Relaxed structures from a DFT study of these cases:
- an O vacancy with added 2 H near the interface of orthorhombic Hf0.5Zr0.5O2(100) on amorphous Al2O3
- an O vacancy near the interface of orthorhombic Hf0.5Zr0.5O2(100) on amorphous Al2O3

They can include metastable forms and reference structures, such as a clean host or a free molecule. Learned potentials proposed many of the starting structures, and made any amorphous part.

A periodic cell (Al54H2Hf25O180Zr25), relaxed in r2SCAN:
286
Lattice="11.3069 0 0 0.0483 11.343 0 0 0 24.4208" pbc="T T T"
O 6.186 1.595 0.084
O 7.097 3.966 0.057
O 8.612 6.122 0.15
O 3.613 8.188 0.108
O 7.522 8.689 0.1
O 4.476 10.776 0.088
O 1.386 3.411 0.155
O 4.679 4.481 0.206
O 10.072 10.086 0.38
O 8.939 2.173 0.463
O 11.117 6.45 0.505
O 1.795 10.991 0.525
Zr 6.404 11.105 0.941
Zr 4.129 6.39 1.045
Zr 1.893 1.652 1.137
Zr 8.853 4.261 1.145
Zr 11.083 8.318 1.224
Hf 1.065 5.068 1.41
Hf 9.853 0.621 1.545
Hf 5.525 3.045 1.451
Hf 7.532 7.218 1.495
Hf 3.233 9.739 1.457
O 3.771 1.817 1.793
O 8.151 10.947 1.958
O 10.641 4.028 2.053
O 1.527 8.603 2.061
O 5.913 6.164 2.213
O 9.424 7.927 2.411
O 0.394 1.138 2.494
O 2.779 5.643 2.52
O 5.068 10.22 2.47
O 7.292 3.416 2.561
O 6.05 1.217 2.691
O 3.844 8.005 2.727
O 1.616 3.394 2.767
O 8.354 5.676 2.783
O 10.546 10.286 2.868
O 0.353 6.406 3.09
O 7.069 8.541 3.097
O 2.622 10.937 3.125
O 9.368 1.769 3.203
O 4.853 3.937 3.208
Zr 4.327 0.651 3.72
Zr 8.777 9.663 3.708
Zr 11.13 2.893 3.777
Zr 2.09 7.442 3.788
Zr 6.57 5.134 3.857
Hf 7.535 1.851 4.072
Hf 3.046 4.093 4.103
Hf 9.861 6.382 4.069
Hf 5.3 8.667 4.086
Hf 0.782 10.898 4.107
O 3.136 2.025 4.612
O 9.973 4.342 4.645
O 0.911 8.86 4.646
O 7.697 11.123 4.625
O 5.41 6.621 4.68
O 0.117 1.282 5.134
O 2.381 5.834 5.124
O 9.187 8.105 5.086
O 4.66 10.402 5.131
O 6.909 3.539 5.188
O 5.774 1.314 5.349
O 1.276 3.564 5.385
O 8.068 5.84 5.367
O 3.528 8.138 5.384
O 10.346 10.373 5.456
O 8.809 2.018 5.83
O 4.31 4.296 5.826
O 11.092 6.574 5.811
O 6.593 8.86 5.799
O 2.058 11.08 5.844
Zr 1.911 1.793 6.403
Zr 8.725 4.091 6.403
Zr 4.202 6.373 6.397
Zr 10.978 8.64 6.43
Zr 6.477 10.918 6.387
Hf 5.463 2.884 6.734
Hf 0.934 5.155 6.714
Hf 7.74 7.432 6.696
Hf 9.934 0.603 6.755
Hf 3.239 9.71 6.758
O 6.056 6.248 7.224
O 3.767 1.699 7.263
O 10.548 4.011 7.292
O 1.517 8.593 7.304
O 8.271 10.789 7.324
O 0.422 1.092 7.748
O 2.708 5.663 7.713
O 7.235 3.434 7.778
O 9.48 7.957 7.76
O 5.045 10.203 7.832
O 6.136 1.174 8.011
O 1.545 3.383 8.002
O 8.431 5.684 7.978
O 3.903 7.961 8.009
O 10.589 10.2 8.089
O 9.358 1.8 8.47
O 4.868 3.977 8.464
O 0.359 6.31 8.454
O 7.109 8.459 8.457
O 2.671 10.776 8.523
Zr 4.383 0.601 9.049
Zr 6.603 5.186 8.991
Zr 2.13 7.394 9.033
Zr 11.057 2.879 9.053
Zr 8.723 9.709 9.15
Hf 3.035 4.021 9.299
Hf 9.864 6.411 9.327
Hf 0.794 10.817 9.304
Hf 7.547 1.946 9.414
Hf 5.338 8.586 9.445
O 3.077 1.927 9.817
O 5.3 6.495 9.819
O 0.92 8.801 9.938
O 10.007 4.41 9.97
O 7.751 11.307 9.965
O 2.385 5.744 10.247
O 0.143 1.191 10.317
O 6.94 3.663 10.406
O 9.341 8.121 10.416
O 8.015 5.98 10.547
O 4.75 10.346 10.554
O 5.704 1.43 10.683
O 1.231 3.487 10.678
O 3.518 8.07 10.682
O 10.332 10.426 10.703
O 6.973 9.067 10.895
O 8.91 2.134 11.128
O 4.058 4.089 11.094
O 11.092 6.624 11.241
O 2.071 10.905 11.233
Zr 1.923 1.572 11.498
Zr 4.166 6.134 11.637
Zr 11.068 8.734 11.644
Zr 8.61 4.263 11.672
Zr 6.53 11.005 11.691
Hf 0.83 5.067 11.888
Hf 7.854 7.514 11.944
Hf 10.037 0.752 12.052
Hf 3.416 9.543 12.128
Hf 5.348 2.988 12.248
O 5.871 7.187 12.211
H 5.581 4.92 12.393
O 3.43 2.005 12.736
O 10.441 4.157 12.667
O 2.372 5.98 12.731
O 8.479 10.844 12.655
O 1.46 8.605 12.842
O 0.43 1.668 12.899
O 7.246 3.363 12.984
O 8.279 5.829 13.11
O 6.125 0.983 13.209
O 9.547 8.221 13.207
O 5.272 9.816 13.213
O 10.956 10.39 13.321
O 3.794 7.784 13.506
H 7.298 8.186 13.779
O 9.517 1.945 13.926
Al 11.006 2.998 13.938
O 1.378 3.918 13.877
Al 5.602 7.857 13.854
O 2.897 10.478 13.909
Al 9.276 9.925 14.011
Al 2.116 7.201 14.071
Al 2.882 2.899 14.164
O 4.412 3.776 14.172
Al 1.229 9.944 14.249
Al 8.013 2.701 14.373
O 0.289 6.424 14.487
O 5.913 6.111 14.713
Al 6.506 0.294 14.785
Al 7.663 5.725 14.758
Al 10.142 7.404 14.772
Al 4.281 9.974 14.986
Al 4.471 5.194 15.181
O 7.972 10.529 15.172
O 2.759 5.835 15.345
O 1.629 8.451 15.332
O 8.136 4.142 15.418
Al 0.976 4.998 15.399
O 7.105 1.76 15.484
O 5.41 8.572 15.474
O 10.181 9.07 15.489
O 2.308 2.174 15.557
O 10.834 3.886 15.588
O 8.861 6.662 15.722
O 0.839 11.004 15.688
O 5.175 11.315 15.792
Al 1.686 0.956 16.529
O 3.326 9.936 16.514
Al 9.406 3.978 16.671
Al 11.133 9.976 16.68
O 4.469 4.903 16.932
Al 8.308 10.282 16.91
Al 6.171 8.159 17.007
Al 2.296 8.652 16.972
Al 7.366 1.959 17.18
O 1.193 5.236 17.225
O 9.116 2.322 17.294
O 7.9 8.639 17.346
O 6.674 6.453 17.403
Al 2.948 5.657 17.486
O 9.884 10.899 17.474
Al 4.409 11.017 17.473
O 7.361 0.255 17.718
Al 8.584 6.895 17.678
O 2.838 0.65 17.84
O 0.505 1.409 17.78
O 6.477 3.217 17.843
O 3.146 7.374 17.784
Al 5.964 4.85 17.889
O 0.832 9.19 17.886
O 5.377 9.413 17.937
O 9.033 5.094 17.982
Al 10.146 1.201 18.231
O 10.372 7.177 18.24
Al 0.235 5.857 18.59
O 5.116 0.331 18.97
Al 1.69 1.091 19.18
O 3.144 5.338 19.303
Al 0.091 8.333 19.331
Al 6.936 0.092 19.436
O 1.246 6.982 19.501
Al 5.025 9.204 19.617
O 5.893 4.931 19.655
O 8.007 6.815 19.704
O 10.212 2.112 19.787
O 1.701 2.842 19.761
O 10.873 4.737 19.776
Al 3.088 7.232 19.773
O 3.25 9.194 19.849
O 5.02 7.468 19.873
O 8.793 0.168 20.016
Al 9.065 5.137 19.957
O 0.562 11.199 19.995
O 9.862 8.905 20.141
O 6.829 1.627 20.336
O 4.476 2.837 20.329
O 8.14 3.701 20.306
Al 3.077 3.88 20.253
Al 6.336 6.448 20.335
O 6.43 10.025 20.349
Al 4.493 1.081 20.427
Al 0.102 3.202 20.413
O 2.813 0.537 20.493
Al 6.297 3.377 20.478
Al 8.611 1.971 20.633
Al 2.083 10.243 20.747
Al 10.272 10.6 20.662
O 0.855 8.938 20.982
Al 8.923 7.708 21.14
O 9.327 5.999 21.562
O 3.059 7.171 21.807
O 2.53 4.303 21.939
O 5.027 0.308 21.962
O 7.752 8.715 22.031
O 0.222 2.767 22.124
O 6.438 6.25 22.072
Al 6.34 10.306 22.101
O 6.254 3.513 22.285
O 8.746 2.058 22.395
O 0.472 6.358 22.437
Al 0.281 8.118 22.417
O 2.796 10.108 22.419
O 10.306 10.576 22.413
O 5.307 8.902 22.547
Al 2.132 5.908 22.64
Al 3.605 8.562 22.801
Al 1.8 2.987 22.913
O 9.873 7.994 22.902
Al 3.659 0.155 23.094
Al 6.596 7.78 23.103
Al 10.058 6.003 23.291
O 2.732 1.603 23.382
Al 7.315 2.485 23.416
Al 10.186 2.473 23.413
Al 6.049 4.977 23.399
Al 8.849 9.591 23.407
O 7.444 10.882 23.384
O 10.025 4.226 23.769
O 0.817 8.944 23.838
Al 0.248 10.687 23.827
O 11.134 1.109 24.24
O 5.907 6.688 24.32
O 2.405 5.843 24.372

A periodic cell (Al54H2Hf25O180Zr25), relaxed in r2SCAN:
286
Lattice="11.3069 0 0 0.0483 11.343 0 0 0 24.4208" pbc="T T T"
O 6.185 1.59 0.086
O 7.095 3.962 0.061
O 3.613 8.183 0.105
O 7.518 8.686 0.098
O 4.474 10.77 0.083
O 1.388 3.404 0.163
O 4.678 4.477 0.207
O 8.611 6.118 0.152
O 10.067 10.083 0.372
O 8.931 2.169 0.457
O 11.116 6.448 0.505
O 1.792 10.987 0.522
Zr 6.401 11.098 0.94
Zr 4.127 6.385 1.045
Zr 1.893 1.643 1.141
Zr 8.849 4.259 1.147
Zr 11.08 8.319 1.223
Hf 1.062 5.065 1.413
Hf 9.85 0.619 1.542
Hf 5.523 3.04 1.453
Hf 7.529 7.216 1.496
Hf 3.232 9.733 1.454
O 3.77 1.815 1.795
O 8.149 10.942 1.954
O 10.638 4.024 2.053
O 1.525 8.598 2.057
O 5.908 6.168 2.216
O 9.421 7.924 2.411
O 0.39 1.138 2.493
O 2.776 5.641 2.522
O 5.066 10.214 2.464
O 7.287 3.413 2.562
O 6.047 1.212 2.692
O 3.839 8.003 2.727
O 1.612 3.395 2.779
O 8.347 5.674 2.784
O 10.547 10.28 2.853
O 0.348 6.403 3.09
O 7.067 8.538 3.098
O 2.619 10.939 3.116
O 9.364 1.766 3.199
O 4.849 3.936 3.209
Zr 4.328 0.639 3.718
Zr 8.778 9.662 3.707
Zr 11.123 2.896 3.781
Zr 2.086 7.436 3.785
Zr 6.558 5.138 3.863
Hf 7.532 1.851 4.07
Hf 3.046 4.093 4.111
Hf 9.854 6.38 4.068
Hf 5.3 8.654 4.088
Hf 0.778 10.897 4.098
O 3.145 2.023 4.617
O 9.966 4.345 4.646
O 0.908 8.86 4.639
O 7.69 11.119 4.616
O 5.387 6.611 4.686
O 0.114 1.282 5.127
O 2.374 5.832 5.128
O 9.182 8.101 5.089
O 4.655 10.39 5.12
O 6.903 3.538 5.186
O 5.773 1.302 5.353
O 1.279 3.559 5.4
O 8.053 5.845 5.369
O 3.518 8.135 5.385
O 10.334 10.374 5.431
O 8.805 2.026 5.821
O 4.307 4.295 5.84
O 11.086 6.57 5.807
O 6.595 8.85 5.799
O 2.046 11.079 5.84
Zr 1.924 1.792 6.399
Zr 8.713 4.103 6.412
Zr 4.171 6.379 6.416
Zr 10.968 8.635 6.415
Zr 6.477 10.899 6.385
Hf 9.941 0.62 6.719
Hf 5.46 2.867 6.726
Hf 0.921 5.155 6.724
Hf 7.747 7.427 6.72
Hf 3.217 9.693 6.758
O 6.036 6.284 7.238
O 3.763 1.693 7.277
O 10.556 3.971 7.278
O 1.491 8.575 7.298
O 8.287 10.808 7.299
O 0.42 1.124 7.738
O 2.68 5.667 7.72
O 7.224 3.415 7.767
O 9.481 7.975 7.777
O 5.021 10.194 7.803
O 6.131 1.152 8.019
O 1.583 3.386 8.043
O 8.431 5.679 7.973
O 3.83 7.975 8.027
O 10.614 10.225 8.044
O 9.369 1.778 8.472
O 4.845 3.946 8.466
O 0.301 6.284 8.457
O 7.122 8.518 8.464
O 2.661 10.825 8.505
Zr 4.379 0.577 9.037
Zr 11.072 2.879 9.035
Zr 6.539 5.163 8.978
Zr 2.033 7.373 9.063
Zr 8.81 9.71 9.085
Hf 0.794 10.873 9.285
Hf 7.569 1.901 9.413
Hf 3.064 4.003 9.354
Hf 9.818 6.37 9.44
Hf 5.338 8.561 9.409
O 5.222 6.533 9.782
O 3.16 1.962 9.912
O 0.933 8.907 9.892
O 9.993 4.376 9.958
O 7.73 11.214 9.956
O 0.155 1.23 10.325
O 2.446 5.708 10.251
O 6.946 3.595 10.388
O 7.739 5.965 10.442
O 9.325 8.134 10.448
O 4.728 10.322 10.524
O 5.722 1.343 10.69
O 1.277 3.502 10.721
O 3.451 8.078 10.71
O 10.335 10.46 10.663
O 6.822 8.903 11.016
O 8.889 2.108 11.133
O 0.147 6.778 11.081
O 4.333 4.222 11.217
O 2.067 10.934 11.237
Zr 1.899 1.583 11.536
H 9.531 6.067 11.5
Zr 8.604 4.333 11.646
Zr 4.081 6.266 11.628
Zr 11.098 8.767 11.617
Zr 6.551 10.866 11.683
Hf 0.819 5.094 11.89
Hf 7.907 7.38 11.951
Hf 10.01 0.754 12.058
Hf 3.4 9.572 12.127
Hf 5.385 2.761 12.181
O 5.868 6.86 12.31
O 8.485 10.787 12.64
O 10.455 4.186 12.666
O 3.446 1.983 12.751
O 2.344 5.973 12.762
O 0.4 1.659 12.926
O 1.466 8.629 12.853
O 7.111 3.424 12.98
O 6.142 0.916 13.189
O 8.165 5.761 13.201
O 9.581 8.167 13.206
O 5.255 9.778 13.197
O 10.951 10.386 13.317
O 3.791 7.765 13.481
H 7.274 8.171 13.719
O 9.454 1.999 13.88
Al 10.976 3.014 13.93
O 1.377 3.898 13.892
Al 5.602 7.782 13.855
O 2.902 10.484 13.917
Al 9.287 9.879 14
O 4.421 3.837 14.108
Al 2.104 7.198 14.088
Al 2.912 2.928 14.164
Al 7.947 2.746 14.345
Al 1.231 9.945 14.251
O 0.292 6.41 14.5
Al 6.529 0.267 14.784
O 5.89 6.109 14.807
Al 10.145 7.382 14.786
Al 7.625 5.715 14.853
Al 4.293 9.955 14.978
Al 4.453 5.178 15.205
O 7.989 10.506 15.163
O 1.632 8.451 15.338
Al 0.975 4.979 15.408
O 2.751 5.831 15.365
O 7.096 1.753 15.461
O 8.108 4.124 15.462
O 5.419 8.558 15.458
O 10.192 9.054 15.488
O 2.374 2.173 15.563
O 10.821 3.875 15.589
O 0.844 11.009 15.685
O 8.866 6.653 15.751
O 5.19 11.295 15.782
Al 1.697 0.968 16.519
O 3.337 9.919 16.507
Al 9.405 3.953 16.687
Al 11.144 9.971 16.676
Al 8.317 10.264 16.906
O 4.45 4.867 16.953
Al 6.17 8.142 17.002
Al 2.304 8.643 16.978
Al 7.368 1.946 17.161
O 1.186 5.216 17.236
O 9.117 2.298 17.302
O 7.898 8.624 17.347
O 6.677 6.432 17.412
Al 2.94 5.643 17.501
O 9.891 10.883 17.471
Al 4.414 11.005 17.464
O 7.36 0.239 17.699
Al 8.588 6.885 17.698
O 2.838 0.634 17.834
O 0.507 1.408 17.772
O 6.48 3.198 17.84
O 3.149 7.361 17.787
Al 5.956 4.827 17.895
O 0.838 9.183 17.885
O 5.379 9.398 17.932
O 9.049 5.08 17.995
Al 10.149 1.18 18.244
O 10.375 7.172 18.247
Al 0.232 5.848 18.598
O 5.12 0.325 18.959
Al 1.692 1.083 19.172
O 3.144 5.331 19.316
Al 0.094 8.327 19.329
Al 6.938 0.086 19.422
O 1.249 6.976 19.501
Al 5.032 9.192 19.614
O 5.894 4.915 19.66
O 8.011 6.805 19.704
O 10.221 2.111 19.791
O 1.708 2.834 19.762
O 10.88 4.734 19.794
Al 3.091 7.224 19.779
O 3.256 9.185 19.849
O 5.024 7.457 19.873
O 8.808 0.168 19.987
Al 9.07 5.125 19.967
O 0.562 11.192 19.984
O 9.863 8.898 20.141
O 6.835 1.614 20.334
O 4.479 2.826 20.332
O 8.141 3.692 20.31
Al 3.082 3.871 20.261
Al 6.339 6.435 20.335
O 6.436 10.021 20.342
Al 4.495 1.07 20.42
Al 0.111 3.196 20.42
O 2.815 0.527 20.485
Al 6.3 3.363 20.486
Al 8.617 1.966 20.63
Al 2.087 10.236 20.742
Al 10.276 10.593 20.656
O 0.855 8.934 20.979
Al 8.925 7.702 21.143
O 9.325 5.992 21.569
O 3.059 7.166 21.807
O 2.533 4.296 21.944
O 5.026 0.298 21.956
O 7.75 8.709 22.028
O 0.227 2.763 22.129
O 6.439 6.241 22.073
Al 6.34 10.3 22.095
O 6.258 3.502 22.29
O 8.751 2.049 22.392
O 0.471 6.355 22.437
Al 0.281 8.114 22.415
O 2.795 10.103 22.416
O 10.306 10.575 22.406
O 5.307 8.896 22.542
Al 2.132 5.904 22.642
Al 3.605 8.559 22.799
Al 1.804 2.984 22.921
O 9.873 7.992 22.899
Al 3.659 0.15 23.09
Al 6.594 7.774 23.102
Al 10.059 5.999 23.295
O 2.734 1.597 23.382
Al 7.324 2.475 23.425
Al 10.187 2.469 23.412
Al 6.048 4.969 23.4
Al 8.846 9.587 23.405
O 7.443 10.878 23.378
O 10.025 4.221 23.772
O 0.815 8.942 23.836
Al 0.245 10.684 23.823
O 11.131 1.106 24.241
O 5.905 6.682 24.32
O 2.402 5.838 24.374

A periodic cell (Al54H2Hf25O180Zr25, charge +1, net moment 1 μB), relaxed in r2SCAN:
286
Lattice="11.3069 0 0 0.0483 11.343 0 0 0 24.4208" pbc="T T T"
O 6.196 1.596 0.088
O 7.101 3.97 0.062
O 3.618 8.194 0.102
O 7.51 8.709 0.104
O 4.482 10.78 0.084
O 1.395 3.416 0.165
O 4.684 4.485 0.209
O 8.615 6.133 0.15
O 10.072 10.099 0.371
O 8.942 2.18 0.457
O 11.121 6.461 0.509
O 1.799 10.996 0.524
Zr 6.413 11.098 0.929
Zr 4.134 6.394 1.038
Zr 1.901 1.653 1.137
Zr 8.858 4.271 1.14
Zr 11.087 8.334 1.216
Hf 5.533 3.047 1.449
Hf 1.068 5.075 1.408
Hf 3.238 9.742 1.449
Hf 9.858 0.631 1.537
Hf 7.535 7.228 1.491
O 3.778 1.823 1.801
O 8.159 10.954 1.958
O 10.643 4.035 2.058
O 1.533 8.604 2.056
O 5.917 6.178 2.218
O 9.43 7.934 2.409
O 0.397 1.147 2.494
O 2.785 5.648 2.519
O 5.073 10.223 2.466
O 7.298 3.421 2.564
O 6.057 1.221 2.694
O 3.85 8.008 2.724
O 1.619 3.402 2.777
O 8.358 5.684 2.785
O 10.56 10.286 2.851
O 0.358 6.406 3.098
O 7.078 8.548 3.101
O 2.628 10.946 3.119
O 9.373 1.772 3.204
O 4.862 3.944 3.211
Zr 4.334 0.656 3.709
Zr 8.787 9.673 3.694
Zr 11.131 2.903 3.773
Zr 2.096 7.441 3.776
Zr 6.574 5.141 3.852
Hf 7.539 1.858 4.065
Hf 3.054 4.097 4.1
Hf 9.864 6.387 4.064
Hf 5.307 8.67 4.075
Hf 0.788 10.909 4.09
O 3.148 2.031 4.619
O 0.919 8.869 4.639
O 7.698 11.128 4.621
O 9.978 4.351 4.656
O 5.418 6.626 4.689
O 0.125 1.29 5.133
O 2.39 5.836 5.125
O 9.194 8.112 5.087
O 4.668 10.405 5.123
O 6.916 3.547 5.194
O 5.78 1.32 5.357
O 1.282 3.567 5.397
O 8.071 5.851 5.378
O 3.531 8.142 5.377
O 10.345 10.386 5.433
O 8.819 2.034 5.83
O 4.32 4.301 5.837
O 11.101 6.58 5.813
O 6.597 8.862 5.807
O 2.062 11.089 5.84
Zr 1.928 1.799 6.396
Zr 8.724 4.101 6.403
Zr 4.205 6.378 6.392
Zr 10.986 8.646 6.394
Zr 6.488 10.919 6.374
Hf 9.958 0.627 6.722
Hf 5.474 2.888 6.732
Hf 0.94 5.157 6.71
Hf 7.743 7.44 6.701
Hf 3.245 9.713 6.735
O 6.06 6.271 7.246
O 3.772 1.71 7.28
O 10.553 4.006 7.305
O 1.517 8.595 7.295
O 8.297 10.816 7.303
O 0.433 1.113 7.75
O 2.707 5.67 7.711
O 7.241 3.43 7.788
O 9.496 7.969 7.763
O 5.04 10.209 7.812
O 6.139 1.168 8.022
O 1.574 3.394 8.027
O 8.429 5.689 7.996
O 3.892 7.968 8
O 10.625 10.212 8.049
O 9.369 1.784 8.485
O 4.874 3.988 8.479
O 0.35 6.307 8.46
O 7.139 8.511 8.477
O 2.673 10.793 8.515
Zr 4.38 0.594 9.037
Zr 11.076 2.884 9.043
Zr 6.588 5.189 9.005
Zr 2.108 7.401 8.994
Zr 8.811 9.736 9.077
Hf 3.059 4.023 9.328
Hf 9.854 6.422 9.334
Hf 0.807 10.829 9.297
Hf 7.558 1.91 9.407
Hf 5.351 8.596 9.406
O 5.309 6.536 9.825
O 3.133 1.958 9.873
O 0.901 8.803 9.931
O 10.046 4.411 10.01
O 7.713 11.226 9.96
O 2.389 5.748 10.235
O 0.15 1.201 10.32
O 6.945 3.635 10.407
O 9.287 8.144 10.424
O 4.724 10.35 10.534
O 8.024 5.95 10.557
O 5.715 1.395 10.703
O 1.263 3.486 10.699
O 3.489 8.077 10.676
O 10.331 10.436 10.669
O 6.79 8.935 11.027
O 8.885 2.103 11.137
O 4.192 4.179 11.167
O 11.049 6.636 11.241
O 2.061 10.911 11.22
Zr 1.909 1.573 11.508
Zr 4.032 6.244 11.618
Zr 11.051 8.739 11.638
Zr 8.604 4.232 11.664
Zr 6.525 10.923 11.696
Hf 0.754 5.047 11.882
Hf 7.869 7.473 11.956
Hf 10.031 0.735 12.056
Hf 3.394 9.56 12.121
Hf 5.36 2.838 12.22
O 5.884 6.903 12.292
H 5.787 5.124 12.494
O 8.468 10.802 12.639
O 3.439 1.984 12.741
O 10.414 4.127 12.69
O 2.275 5.989 12.708
O 1.446 8.608 12.835
O 0.421 1.646 12.911
O 7.183 3.356 12.995
O 8.277 5.789 13.127
O 6.098 0.935 13.203
O 9.527 8.2 13.213
O 5.239 9.766 13.208
O 10.941 10.379 13.302
O 3.789 7.706 13.427
H 7.25 8.165 13.753
O 9.495 1.929 13.911
O 1.363 3.906 13.861
Al 5.582 7.786 13.87
O 2.89 10.462 13.905
Al 11.001 2.971 13.959
Al 9.269 9.906 14.013
O 4.413 3.806 14.119
Al 2.087 7.179 14.073
Al 2.884 2.915 14.154
Al 1.218 9.933 14.251
Al 8.005 2.704 14.377
O 0.275 6.411 14.505
Al 6.505 0.28 14.794
Al 7.674 5.704 14.789
O 5.922 6.076 14.763
Al 10.137 7.395 14.787
Al 4.269 9.966 14.995
Al 4.46 5.174 15.198
O 7.961 10.507 15.164
O 2.751 5.82 15.316
O 1.65 8.442 15.321
O 8.16 4.123 15.429
Al 0.974 4.981 15.405
O 7.095 1.754 15.473
O 2.303 2.178 15.542
O 5.353 8.528 15.471
O 10.197 9.066 15.472
O 10.843 3.852 15.602
O 8.852 6.664 15.732
O 0.832 11.007 15.673
O 5.17 11.301 15.787
Al 1.667 0.969 16.528
O 3.309 9.948 16.518
Al 9.419 3.942 16.701
Al 11.128 9.986 16.678
O 4.442 4.881 16.944
Al 8.289 10.268 16.91
Al 6.143 8.142 17.012
Al 2.296 8.649 16.974
Al 7.361 1.953 17.175
O 1.193 5.238 17.227
O 9.108 2.295 17.324
O 7.876 8.625 17.333
O 6.659 6.441 17.415
Al 2.941 5.653 17.519
O 9.864 10.878 17.461
Al 4.395 11.024 17.476
O 7.333 0.244 17.696
Al 8.573 6.891 17.69
O 2.831 0.674 17.833
O 0.475 1.385 17.783
O 6.47 3.215 17.823
O 3.156 7.372 17.776
Al 5.946 4.84 17.897
O 0.83 9.194 17.874
O 5.367 9.418 17.929
O 9.05 5.09 17.984
O 10.366 7.19 18.234
Al 10.116 1.157 18.295
Al 0.227 5.87 18.586
O 5.108 0.332 18.974
Al 1.677 1.104 19.174
O 3.147 5.349 19.321
Al 0.086 8.342 19.323
Al 6.931 0.106 19.42
O 1.25 6.997 19.485
Al 5.035 9.215 19.616
O 5.884 4.925 19.661
O 8.009 6.813 19.7
O 10.231 2.154 19.803
O 1.709 2.858 19.752
O 10.882 4.766 19.791
Al 3.091 7.245 19.781
O 3.256 9.204 19.848
O 8.847 0.207 19.927
O 5.027 7.477 19.869
Al 9.071 5.146 19.965
O 0.555 11.203 19.985
O 9.855 8.913 20.138
O 6.853 1.63 20.33
O 4.481 2.836 20.335
O 8.135 3.719 20.309
Al 3.087 3.885 20.261
Al 6.335 6.446 20.332
O 6.453 10.035 20.339
Al 4.476 1.082 20.426
Al 0.121 3.233 20.424
O 2.798 0.546 20.49
Al 6.299 3.376 20.491
Al 8.629 2.002 20.627
Al 2.082 10.25 20.742
Al 10.278 10.603 20.655
O 0.85 8.947 20.975
Al 8.922 7.714 21.141
O 9.324 6.009 21.57
O 3.056 7.182 21.802
O 2.542 4.31 21.944
O 5.025 0.309 21.952
O 7.751 8.719 22.033
O 0.239 2.786 22.132
O 6.434 6.253 22.071
Al 6.341 10.312 22.092
O 6.261 3.509 22.293
O 8.759 2.064 22.39
O 0.473 6.366 22.436
Al 0.283 8.125 22.412
O 2.793 10.117 22.416
O 10.297 10.59 22.404
O 5.306 8.909 22.536
Al 2.135 5.917 22.639
Al 3.604 8.572 22.795
Al 1.815 2.998 22.923
O 9.876 8.005 22.904
Al 3.662 0.16 23.092
Al 6.591 7.786 23.099
Al 10.062 6.014 23.292
O 2.743 1.611 23.389
Al 7.331 2.483 23.423
Al 10.198 2.483 23.407
Al 6.054 4.977 23.398
Al 8.849 9.6 23.402
O 7.446 10.893 23.372
O 10.031 4.236 23.772
O 0.819 8.956 23.831
Al 0.248 10.698 23.817
O 11.141 1.118 24.237
O 5.914 6.692 24.322
O 2.408 5.849 24.371
